Simulation summary

Crystal & Symmetry & System & Functional & Remark & Result \\
\hline
monoclinic HfZrO4 & P21 & substitutional sulfur on the oxygen site (SO), ordered alloy, 2a site coordinated by 2 Zr, 1 Hf and 1 O at an average distance of 2.21 Å & DD-RSH-CAM & a further charge may be stable; a charge may not be stable & highest stable charge 4 e; lowest stable charge -2 e \\
the gas-phase dissociation GeMe3I⁻ (in loosely held pieces) → GeMe3 + I⁻ & - & - & ωB97M-V//ωB97X-D3(BJ) & not checked against measurements & dissociation energy at 0 K 0.38 eV \\
the gas-phase dissociation Ni(iPr-amd)⁺ → Ni + iPr-amd⁺ (rearranged) & - & iPr-amd: N,N'-diisopropylacetamidinato & ωB97M-V//ωB97X-D3(BJ) & not checked against measurements & dissociation energy at 0 K 2.52 eV \\
the gas-phase reaction SbCl2(OMe) → SbCl2 + OMe & - & - & a collision-limit estimate on ωB97M-V//PBE0-D3(BJ) & not checked against measurements & log10 of an upper bound on the high-pressure rate constant in s⁻¹ (200 °C) -14.2; log10 of an upper bound on the high-pressure rate constant in s⁻¹ (300 °C) -8.4; log10 of an upper bound on the high-pressure rate constant in s⁻¹ (400 °C) -4.4 \\